Q: What does r2SCAN-D4//ωB97X-D3(BJ) give for the reactant complex (RC) for the ligand-exchange reaction TaHCl4 + AlH3 → TaH2Cl3 + AlH2Cl in the gas phase (singlet state) (remark: not checked against measurements)?
A: The ΔH(298 K) relative to separated reactants is -124.5 kJ mol⁻¹.

Task: estimate the r2SCAN-D4//ωB97X-D3(BJ) result for the product complex of the gas-phase protonolysis Al(N(CH3)2)3 + PH3 → Al(N(CH3)2)2(PH2) + HN(CH3)2 (singlet state) (remark: not checked against measurements).
Answer: ΔH(298 K) relative to separated reactants -72.6 kJ mol⁻¹

Task: estimate the PBE0-D3(BJ)//ωB97X-D3(BJ) result for the initial complex formed between AlH(CH3)2 and H2O2 in the gas phase before protolytic cleavage to AlH(CH3)(OOH) and CH4 (singlet state) (remark: not checked against measurements).
Answer: ΔH(298 K) relative to separated reactants -75.6 kJ mol⁻¹

Q: What does ωB97M-V//ωB97X-D3(BJ) give for the reactant complex of the gas-phase protolysis MoH3Cl + H2 → MoH4 + HCl (triplet) (remark: not checked against measurements)?
A: The ΔH(298 K) relative to separated reactants is -42.6 kJ mol⁻¹.

Q: What does r2SCAN-D4//ωB97X-D3(BJ) give for the product complex of the gas-phase ligand exchange Ir(EtCp)(CO)2 + Al(CH3)3 → Ir(CH3)(CO)2 + Al(EtCp)(CH3)2 (singlet state) (remark: not checked against measurements)?
A: The ΔH(298 K) relative to separated reactants is -21.8 kJ mol⁻¹.

Q: What does r2SCAN-D4//ωB97X-D3(BJ) give for the reactant complex of the gas-phase protolysis Ti(N(CH3)2)3Cp + CH3OH → Ti(N(CH3)2)2(CH3O)Cp + HN(CH3)2 (singlet state) (remark: not checked against measurements)?
A: The ΔH(298 K) relative to separated reactants is -29.4 kJ mol⁻¹.

Q: What does PBE0-D3(BJ)//ωB97X-D3(BJ) give for the initial complex formed between SiH(CH3)3 and SiHCl in the gas phase en route to the insertion product CH3SiH(CH3)SiHClCH3 (singlet state) (remark: not checked against measurements)?
A: The ΔH(298 K) relative to separated reactants is -56.8 kJ mol⁻¹.

Task: estimate the PBE0-D3(BJ)//ωB97X-D3(BJ) result for the product complex of the gas-phase protolysis Co(EtCp)2 + HI → Co(EtCp)I + EtCpH (doublet; EtCpH: 1-ethylcyclopentadiene) (remark: not checked against measurements).
Answer: ΔH(298 K) relative to separated reactants -62.1 kJ mol⁻¹

Task: estimate the r2SCAN-D4//ωB97X-D3(BJ) result for an intermediate complex in the gas-phase insertion reaction of BCl3 with GeH2 forming BCl2GeH2Cl (multiplicity 1, old and new bonds coexisting, off-pathway) (remark: not checked against measurements).
Answer: ΔH(298 K) relative to separated reactants -84.4 kJ mol⁻¹

Q: What does r2SCAN-D4//ωB97X-D3(BJ) give for the W(CH3)2F4···Al(CH3)2F product complex formed by gas-phase ligand exchange between W(CH3)F5 and Al(CH3)3 (singlet state) (remark: not checked against measurements)?
A: The ΔH(298 K) relative to separated reactants is -193.4 kJ mol⁻¹.

Q: What does ωB97M-V//ωB97X-D3(BJ) give for the reactant complex of the gas-phase oxidative addition RuCl2(CO)2 + HI → RuHCl2I(CO)2 (singlet) (remark: not checked against measurements)?
A: The ΔH(298 K) relative to separated reactants is -69.5 kJ mol⁻¹.

Task: estimate the PW6B95-D3(BJ)//ωB97X-D3(BJ) result for the product complex of the gas-phase reaction Hf(N(CH3)2)4 + C6H5OH → Hf(OC6H5)(N(CH3)2)3 + HN(CH3)2 (singlet; second reactant: a molecular model of a phenolic hydroxyl; surface modeled: an oxidised carbon mask, or a resist) (remark: not checked against measurements).
Answer: ΔH(298 K) relative to separated reactants -151.6 kJ mol⁻¹

Q: What does r2SCAN-D4//ωB97X-D3(BJ) give for an intermediate of the gas-phase oxidative addition IrCp + CH4 → IrH(CH3)Cp (triplet, with both the old and the new bonds) (remark: not checked against measurements; strong spin-orbit coupling is left out)?
A: The ΔH(298 K) relative to separated reactants is -83.3 kJ mol⁻¹.

Task: estimate the ωB97M-V//ωB97X-D3(BJ) result for the product complex of the gas-phase ligand exchange PtCl2(CO)2 + Ga(CH3)3 → Pt(CH3)Cl(CO)2 + Ga(CH3)2Cl (singlet) (remark: not checked against measurements).
Answer: ΔH(298 K) relative to separated reactants -149.5 kJ mol⁻¹

Task: estimate the PW6B95-D3(BJ)//ωB97X-D3(BJ) result for the RhCl2I···SiH2ClI product complex formed by gas-phase ligand exchange between RhCl3 and SiH2I2 (singlet state) (remark: not checked against measurements; a ground state's spin is unsure).
Answer: ΔH(298 K) relative to separated reactants -166.5 kJ mol⁻¹

Q: What does PBE0-D3(BJ)//ωB97X-D3(BJ) give for the product complex of the gas-phase ligand exchange W((CH3)3CN)2(N(CH3)2)2 + AlH3 → WH((CH3)3CN)2(N(CH3)2) + AlH2(N(CH3)2) (singlet) (remark: not checked against measurements)?
A: The ΔH(298 K) relative to separated reactants is -196.3 kJ mol⁻¹.